Compound, Functional, Binding energy [meV], r.m.s. radius [nm], Freeze-out temp. [K]
GaAs doped with germanium to a concentration of 9×10¹⁴ cm⁻³ at a strain of +0.36%, VASP (r2SCAN), 27.4, 3.57, 58.3